Calculated properties

the gas-phase dissociative ionization e⁻ + Hf(NMe2) → Hf⁺ + NMe2 + 2 e⁻ was studied in B2GP-PLYP-D3(BJ)//ωB97X-D3(BJ) (remark: not checked against measurements; an atom's spin-orbit lowering may be too small), where its minimum energy thermochemically required for the reaction at 0 K equals 10.53 eV. a free-standing (011) film of 8 cation layers cut from monoclinic (P21/c) ZrO2 (with 1 × (3 O replaced by 2 N) on each face per 38 Å² cell) was studied in r²SCAN+rVV10 (remark: not checked against measurements), where its surface stress along the 5.13 Å cell edge (tensile positive) equals -1.97 N/m, its in-plane surface stress normal to the 5.13 Å lattice vector (positive = tensile) equals 3.07 N/m and its absolute off-diagonal component of the surface stress tensor, with one axis along the 5.13 Å cell edge equals 1.31 N/m. Within HSE06 on r²SCAN geometries, a Ga atom (bonded to 4 O; 3.23 Å from the defect) at interstitial H (charge +1; as a hydroxyl; nearest metals Zn at 2.5 Å, Zn at 2.5 Å, Zn at 2.6 Å, Zn at 2.7 Å and Ga at 3.2 Å) in amorphous In-Ga-Zn oxide (In:Ga:Zn = 1:1:4) (remark: such values missed their lab check; a learned potential made the glass) is found to have a C_Q(⁷¹Ga) of 5.9 MHz. Within HSE06 (partly with r²SCAN force constants) + T-matrix and Boltzmann transport, an interstitial Mo atom in 4H-SiC (4H, charge q = 0, n_def = 1 × 10²⁰ cm⁻³, isotropic average) (remark: the same calculation in r2SCAN missed its lab check; from a small supercell, whose images affect the defect strongly) is found to have a decrease in the lattice contribution to the thermal conductivity at 300 K of 68 % and a 1/κ_defective − 1/κ_pristine at 300 K of 4.4 m K/kW. Within DFT-r2SCAN, C on N's site next to Ge on Al's site in wurtzite AlN (P63mc) (charge 0) (remark: such values missed their lab check) is found to have an initial-state N 1s BE shift vs. the perfect crystal (avg. of 3 atoms, 2.4 Å from defect center) of 0.66 eV, a ΔE_B(N 1s) w.r.t. perfect bulk (initial-state approx., 1 atom, 3.0 Å from defect center) of -0.08 eV, an initial-state N 1s BE shift vs. the perfect crystal (avg. of 2 atoms, 3.3 Å from defect center) of -0.11 eV and a ΔE_B(N 1s) w.r.t. perfect bulk (initial-state approx., 1 atom, 3.7 Å from defect center) of -0.16 eV. Ni4Ta5P4 (I4/m, tetragonal) (r2SCAN-relaxed structure) was studied in r²SCAN + Boltzmann transport with a constant mean free path (remark: not checked against measurements), where its three-axis average of the transverse orbital MR at a field-mean free path product of 100 T nm equals 2.1 %, its three-axis average of the transverse orbital MR at a field-mean free path product of 1000 T nm equals 56 %, its longitudinal orbital magnetoresistance Δρ/ρ at Bℓ = 100 T nm, averaged over three axes equals 0.94 % and its longitudinal orbital magnetoresistance Δρ/ρ at Bℓ = 1000 T nm, averaged over three axes equals 18 %. SiI3* → SiI2* + I* on Cu(111) was studied in RPBE//rev-vdW-DF2 (remark: the path may rise further; only an estimate, as no saddle converged; further bonds break past the saddle; the top lies below the separated reactants or products), where its activation energy from the adsorbed reactant equals -0.01 eV. Si–O bond cleavage in SiF3-OSi(OH)3 (SiO2 cluster model) by HO2⁻ in aqueous solution with the anion's O–O bond left intact (associative attack at 1 molar etchant, with 3 more water molecules included explicitly) was studied in LC-ωPBE-D3(BJ)/SMD//B3LYP-D4 (remark: this method missed its lab check), where its ΔG‡ of TS4 measured from the separated reactants at 25 °C (step with 2 H transfers) equals -22.7 kJ/mol, its ΔG_IM4 relative to the sum of the isolated reactants (adduct, T = 25 °C) equals -23.4 kJ/mol, its free energy of intermediate 5 (adduct) at 25 °C with respect to the separated reactants equals -32.0 kJ/mol, its Gibbs energy ΔG of transition state 6 (silicon–oxygen bond cleavage) at 25 °C referenced to the reactants at infinite separation equals -22.5 kJ/mol and its Gibbs energy ΔG of the post-reactive complex relative to the reactants at infinite separation (25 °C) equals -54.5 kJ/mol. the dissociation of adsorbed MoO2 into adsorbed MoO and O on Si-precovered Mo(321) (16.2 Si atoms per nm²) (in-plane cell area 1.11 nm²) was studied in harmonic transition-state theory on RPBE//rev-vdW-DF2 (remark: the surface itself rearranges; the barrier may be far too high, as the path may not begin at the reactant's lowest pose; the saddle has no imaginary mode on a rigid slab), where its 200 °C forward rate constant, log10(k/s⁻¹) equals -0.7, its 300 °C forward rate constant, log10(k/s⁻¹) equals 1.8 and its 400 °C forward rate constant, log10(k/s⁻¹) equals 3.5. Within PBE0-D3(BJ)//ωB97X-D3(BJ), the gas-phase reaction e + RuF(CO)3 → Ru(CO)3 + F⁺ + 2e (remark: not checked against measurements) is found to have a minimum energy thermochemically required for the reaction at 0 K of 21.57 eV. gaseous WF5(SMe2) (name: (dimethyl sulfide)pentafluorotungsten) was studied in ωB97M-V//ωB97X-D3(BJ) (remark: not checked against measurements), where its adiabatic IE equals 8.05 eV. Within r²SCAN+rVV10, antipolar Pbca-ZrO2 with 6.25% of the host cations replaced by neodymium and 1.56% of the oxygen sites left vacant to compensate (zero external stress, random alloy modelled by one Zr30Nd2O63 SQS) (remark: not checked against measurements) is found to have a smallest pseudocubic lattice constant of 5.057 angstrom, a length of the middle pseudocubic axis of 5.122 angstrom and a longest pseudocubic lattice parameter of 5.283 angstrom.